Calculated properties

Task: estimate the TASK result for a Si dangling bond (backed by three Si, a model of the Pb1 centre) with B in place of the Si near the interface of (001) silicon with a SiO2 overlayer (0.7 angstroms inside the silicon from interface 2) (remark: one site in one model; the same calculation in HSE06 missed its lab check).
Answer: (0/-1) charge transition level above the Si VBM 0.71 eV